Simulation summary

Within r²SCAN+rVV10, a nanosheet of MoSTe (remark: doubtful) is found to have an electron affinity of 3.32 eV.
Within r²SCAN+rVV10, a nanosheet of BiSbSe₂Te (parallel bilayer, Se-on-Se stacking) is found to have an electron affinity of 4.69 eV.
Within DFT-PBE, a nanosheet of MoTe₂ (molybdenum ditelluride) (bilayer, parallel stacking, Te above a hollow site) (remark: doubtful) is found to have an electron affinity of 3.79 eV.
A nanosheet of WS₂ (tungsten disulfide) (parallel bilayer, S-on-S stacking) was studied in PBE+D3(BJ), where its electron affinity equals 3.85 eV.
Within PBE+D4, a nanosheet of Bi₂Se₃ (bismuth selenide) is found to have an electron affinity of 4.98 eV.
Within PBE+D3, a nanosheet of GaS (gallium(II) sulfide) (double layer, 180° relative rotation, S facing a hollow of the other layer) is found to have an electron affinity of 3.93 eV.
A sheet of InS (two layers, parallel, S over S) was studied in PBE+D3, where its electron affinity equals 4.67 eV.
A sheet of InSe (two layers, turned 180°, Se over In) was studied in DFT-r2SCAN, where its electron affinity equals 4.48 eV.
Within PBE+D3(BJ), a nanosheet of WSSe (double layer, 180° relative rotation, S facing a hollow of the other layer) (remark: doubtful) is found to have an electron affinity of 3.27 eV.
A sheet of WTe2 (two layers, turned 180°, Te over W) was studied in rev-vdW-DF2, where its electron affinity equals 3.85 eV.
A nanosheet of PtSSe (bilayer, 180° twist, Se on top of Se) was studied in rSCAN (remark: doubtful), where its electron affinity equals 5.37 eV.
A nanosheet of SbGaSe₂Te was studied in DFT (LDA) (remark: doubtful), where its electron affinity equals 4.64 eV.